{"compound": "hexagonal ZnO(10-10) deposited on orthorhombic Cu₂CdGeS₄(110)", "method": "r2SCAN+rVV10 with HSE06 band edges", "valence band lineup (ZnO measured from Cu₂CdGeS₄) [eV]": -1.27, "conduction band lineup (ZnO measured from Cu₂CdGeS₄) [eV]": -0.448}
{"compound": "cubic Na₂S(111) deposited on rhombohedral KErS₂(0001)", "method": "r2SCAN+rVV10 with HSE06 band edges", "remark": "4f levels left out", "valence band lineup (Na₂S measured from KErS₂) [eV]": 0.103, "conduction band lineup (Na₂S measured from KErS₂) [eV]": 0.489}
{"compound": "rhombohedral Bi₂Te₂Se(0001)/rhombohedral Bi₂Te₃(0001) interface", "method": "r2SCAN+rVV10", "work of separation (WoS) [J m⁻²]": 0.307, "shortest nearest-neighbor distance across the interface [Å]": 3.90, "interfacial dipole shift [eV]": 0.0311}
{"compound": "Cd₂Sr₂SbAsF₂", "space_group": "Pmma, No. 51", "method": "derived from HSE06 and from an estimate of the branch point (r2SCAN+rVV10)", "shifted branch-point energy relative to the valence band maximum [eV]": -0.17}
{"compound": "rhombohedral LaCuO₃(01-12)/orthorhombic YGe₃(010) interface", "method": "r2SCAN+rVV10", "work of separation (WoS) [J m⁻²]": 6.33, "shortest nearest-neighbor distance across the interface [Å]": 2.26, "Φ(LaCuO₃) − Φ(YGe₃) [eV]": 3.77}
{"compound": "cubic Li₂Te(110)/tetragonal Ca₄Sb₂O(001) interface", "method": "r2SCAN+rVV10", "work of separation (WoS) [J m⁻²]": 0.409, "shortest nearest-neighbor distance across the interface [Å]": 2.82, "interfacial dipole shift [eV]": -0.111}
{"compound": "cubic VN(100)/hexagonal ZrNi₃(10-10) interface", "method": "r2SCAN+rVV10", "work of separation (WoS) [J m⁻²]": 2.54, "shortest nearest-neighbor distance across the interface [Å]": 1.93, "Φ(VN) − Φ(ZrNi₃) [eV]": -1.28}
{"compound": "Ag(111)/monolayer WSi₂N₄", "method": "r2SCAN+rVV10", "work per unit area to rigidly separate the interface [J m⁻²]": 0.456, "out-of-plane spacing between the 2D layer and the electrode [Å]": 3.07, "contact work function [eV]": 4.55, "vacuum level change (sheet-covered minus bare surface) [eV]": -1.10}
{"compound": "AlRu₄Hf₆Y", "space_group": "P4/mmm, No. 123", "method": "DFT (r2SCAN)", "magnetic moment [Bohr magnetons per atom]": 0.00}
{"compound": "tetragonal AlGaAs₂(100) [zincblende (110)]/zinc-blende BeTe(110) interface", "method": "r2SCAN+rVV10", "work of separation (WoS) [J m⁻²]": 1.54, "shortest nearest-neighbor distance across the interface [Å]": 2.22, "interfacial dipole shift [eV]": 0.0824}
{"compound": "C40 TaGe₂(10-11)/cubic SrO(100) interface", "method": "r2SCAN+rVV10", "shortest nearest-neighbor distance across the interface [Å]": 2.06, "interfacial dipole shift [eV]": 3.99}
{"compound": "MoTeS/MoSe₂ van der Waals heterostructure", "method": "r2SCAN+rVV10 with HSE06 band edges", "conduction band lineup (MoTeS measured from MoSe₂) [eV]": -0.873}